Simulation summary

According to r2SCAN+rVV10, Fm-3m HfC(100) on Pmn21 AgCd2GaS4(100), fit 2 has a minimum atom–atom distance between film and substrate of 2.11 Å and an interfacial dipole of -1.17 eV.

At the r2SCAN+rVV10 level, a tetragonal TiAl3(001)/cubic CdS(100) stack shows a minimum atom–atom distance between film and substrate of 2.40 Å and an interfacial dipole of -1.93 eV.

According to r2SCAN+rVV10, a cubic ScAl3(100)/tetragonal ZnSnSb2(100) stack (remark: this method failed a lab check: work of separation) has a work per unit area to separate the interface into two free surfaces of 1.19 J m-2.

At the r2SCAN+rVV10 level, a cubic ThO2(110)/hexagonal Si3N4(10-10) stack, coincidence cell 2 shows a work per unit area to separate the interface into two free surfaces of 2.60 J m-2, a minimum atom–atom distance between film and substrate of 1.68 Å and an interfacial dipole of -3.93 eV.

At the r2SCAN+rVV10 with HSE06 band edges level, the rhombohedral Sb2Te2Se(0001)/orthorhombic KCuO2(010) heterojunction shows a valence band offset (Sb2Te2Se relative to KCuO2) of 0.806 eV and a conduction band offset (Sb2Te2Se relative to KCuO2) of -1.93 eV.

At the r2SCAN+rVV10 level, Pm-3m Ni3Ge(110) on P63/mmc Ru(10-11), fit 2 shows a work per unit area to separate the interface into two free surfaces of 5.15 J m-2, a minimum atom–atom distance between film and substrate of 2.39 Å and a work function difference (Ni3Ge minus Ru) of -0.244 eV.

At the r2SCAN+rVV10 level, a cubic BN(110)/tetragonal NbO2(100) stack shows a work per unit area to separate the interface into two free surfaces of 0.946 J m-2, a minimum atom–atom distance between film and substrate of 1.46 Å and an interfacial dipole of 1.29 eV.

According to r2SCAN+rVV10, a tetragonal NbIr(110)/trigonal HfTe2(0001) stack, coincidence cell 2 has a work per unit area to separate the interface into two free surfaces of 1.52 J m-2, a minimum atom–atom distance between film and substrate of 2.57 Å and a work function difference (NbIr minus HfTe2) of -0.232 eV.

At the r2SCAN+rVV10 with HSE06 band edges level, a Ni(111) contact to 1L-PtSe2 (remark: this method failed a lab check: a barrier's change between two contacts, against spectra) shows a Schottky barrier Φn of 1.12 eV and a Schottky barrier Φp of 0.623 eV.

According to r2SCAN+rVV10, R-3 La4Ti3O12(10-14) on Pm-3m SrTiO3(100) has a work per unit area to separate the interface into two free surfaces of 1.60 J m-2, a minimum atom–atom distance between film and substrate of 1.86 Å and an interfacial dipole of -1.21 eV.

According to r2SCAN+rVV10, a cubic ZrRh3(100)/orthorhombic Bi2MoO6(110) stack has a minimum atom–atom distance between film and substrate of 2.06 Å and an interfacial dipole of 0.339 eV.

At the r2SCAN+rVV10 with HSE06 band edges level, the hexagonal YSi2(11-20)/trigonal BiPO4(0001) contact (remark: this method failed a lab check: a barrier's change between two metals on one substrate) shows a Schottky barrier Φn of 1.56 eV and a Schottky barrier Φp of 3.53 eV.

At the r2SCAN+rVV10 level, Immm V3B4(001) on Pnnm FeSe2(101) (remark: this method failed a lab check: work of separation) shows a work per unit area to separate the interface into two free surfaces of 2.66 J m-2.

According to r2SCAN+rVV10, I4/mcm Ir3Si(001) on R-3m Sb2Te3(0001) (remark: this method failed a lab check: work of separation) has a work per unit area to separate the interface into two free surfaces of 2.08 J m-2.

According to r2SCAN+rVV10 with HSE06 band edges, P21/c La2Si2O7(011) on Pmc21 AlGaN2(100) [wurtzite (11-20)] has a valence band offset (La2Si2O7 relative to AlGaN2) of -1.60 eV and a conduction band offset (La2Si2O7 relative to AlGaN2) of 0.959 eV.

At the r2SCAN+rVV10 level, a cubic RuAl(110)/rhombohedral AgScO2(01-12) stack shows a minimum atom–atom distance between film and substrate of 1.92 Å and an interfacial dipole of 0.939 eV.

According to r2SCAN+rVV10, an orthorhombic Sr2In2O5(100)/tetragonal PbTiO3(210) stack has a minimum atom–atom distance between film and substrate of 1.81 Å and an interfacial dipole of -1.34 eV.

At the r2SCAN+rVV10 level, Cmcm ZrSi2(001) on Pnnm InS(010), fit 3 shows a minimum atom–atom distance between film and substrate of 2.19 Å and an interfacial dipole of -1.65 eV.

According to r2SCAN+rVV10, a cubic Au(111)/HfO2(011) [Pbca] stack has a minimum atom–atom distance between film and substrate of 2.21 Å and an interfacial dipole of 0.482 eV.

According to r2SCAN+rVV10 with HSE06 band edges, the cubic GaN(110)/trigonal SrMg2As2(0001) heterojunction, coincidence cell 2 has a valence band offset (GaN relative to SrMg2As2) of -0.800 eV and a conduction band offset (GaN relative to SrMg2As2) of 0.346 eV.

According to r2SCAN, Mn5Ni8Sn3 (R-3m, No. 166) has a total magnetic moment per atom of 1.43 μB/atom.

At the r2SCAN+rVV10 level, a W(110) [Im-3m]/monoclinic Ca3WO6(010) stack (remark: this method failed a lab check: work of separation) shows a work per unit area to separate the interface into two free surfaces of 2.11 J m-2.

At the r2SCAN+rVV10 with HSE06 band edges level, the hexagonal PrBr3(10-10)/rhombohedral RbTmS2(10-14) heterojunction (remark: 4f levels left out) shows a valence band offset (PrBr3 relative to RbTmS2) of -1.23 eV and a conduction band offset (PrBr3 relative to RbTmS2) of -0.104 eV.

At the r2SCAN+rVV10 level, a hexagonal MoSe2(0001)/hexagonal BN(0001) stack, coincidence cell 2 shows a work per unit area to separate the interface into two free surfaces of 0.353 J m-2, a minimum atom–atom distance between film and substrate of 3.46 Å and an interfacial dipole of 0.234 eV.

At the r2SCAN with HSE06 band edges level, a-HfO2 with an AlSb metal gate (remark: a learned potential made the glass; doubtful) shows a Schottky barrier Φp of 4.42 eV.

At the r2SCAN with HSE06 band edges level, Nb on CdZnTe2(110) (remark: this method failed a lab check: a barrier's change between two contacts on one III–V crystal; this method failed a lab check: a barrier's change between two nitrides or other such compounds on Si or Ge) shows a Schottky barrier Φn of 0.446 eV and a Schottky barrier Φp of 1.03 eV.

According to r2SCAN+rVV10 with HSE06 band edges, the orthorhombic GeS(100)/tetragonal SnO2(101) heterojunction, coincidence cell 2 has a valence band offset (GeS relative to SnO2) of 2.54 eV and a conduction band offset (GeS relative to SnO2) of 1.37 eV.

At the r2SCAN+rVV10 level, a cubic Cu(100)/cubic GaAs(100) stack shows a minimum atom–atom distance between film and substrate of 2.38 Å and an interfacial dipole of -1.11 eV.

According to r2SCAN+rVV10, I-4 Ni3P(110) on Fm-3m VN(100) has a work per unit area to separate the interface into two free surfaces of 1.69 J m-2, a minimum atom–atom distance between film and substrate of 1.93 Å and a work function difference (Ni3P minus VN) of 1.16 eV.

At the r2SCAN+rVV10 level, a hexagonal TlInS2(0001)/rhombohedral NaInS2(10-11) stack shows a work per unit area to separate the interface into two free surfaces of 0.525 J m-2, a minimum atom–atom distance between film and substrate of 2.64 Å and an interfacial dipole of 0.0364 eV.

At the r2SCAN level, Y3Si5 on Si(111), with segregated Hf shows an interface energy E_int of -0.0689 J m-2.

According to r2SCAN, a-Al2O3 with a CoRe metal gate (remark: a learned potential made the glass) has a vacuum WF of the gate electrode with the dielectric removed of 4.60 eV and a work of separation with slabs frozen at the interface geometry of 1.86 J m-2.